Ba₃Ir₄Ge₄ (barium iridium germanide) (I4̄3m); r²SCAN; imaginary part of the dielectric constant due to interband transitions at 0.5 eV 40; imaginary part of the dielectric constant due to interband transitions at 0.75 eV 21; imaginary part of the dielectric constant due to interband transitions at 1 eV 9.9; imaginary part of the dielectric constant due to interband transitions at 1.25 eV 19; imaginary part of the dielectric constant due to interband transitions at 1.5 eV 17; imaginary part of the dielectric constant due to interband transitions at 2 eV 14
Pd₃Au₂Zn intermetallic (Cmmm); r²SCAN; imaginary part of the dielectric constant due to interband transitions at 3 eV 9.7; imaginary part of the dielectric constant due to interband transitions at 5 eV 4.6
Ba₄IrBr₄ (barium iridium bromide) (C2/m); r²SCAN+rVV10; imaginary part of the dielectric constant due to interband transitions at 0.5 eV 0.10; imaginary part of the dielectric constant due to interband transitions at 0.75 eV 3.4; imaginary part of the dielectric constant due to interband transitions at 1 eV 2.2; imaginary part of the dielectric constant due to interband transitions at 1.25 eV 1.2; imaginary part of the dielectric constant due to interband transitions at 1.5 eV 1.1; imaginary part of the dielectric constant due to interband transitions at 2 eV 1.1
NbS3 (P21/m); r²SCAN+rVV10; imaginary part of the dielectric constant due to interband transitions at 0.5 eV 19; imaginary part of the dielectric constant due to interband transitions at 0.75 eV 4.7; imaginary part of the dielectric constant due to interband transitions at 1 eV 4.2; imaginary part of the dielectric constant due to interband transitions at 1.25 eV 4.7; imaginary part of the dielectric constant due to interband transitions at 1.5 eV 4.2; imaginary part of the dielectric constant due to interband transitions at 2 eV 4.8